Calculated properties

Crystal & Space group & System & Method & Adsorption energy of F by HSE06+D4 [eV] \\
\hline
Y3AlO6 & Cmc21 & (100) surface & the study of adsorption in HSE06+D4 (starting from r2SCAN's structures) & -0.386 \\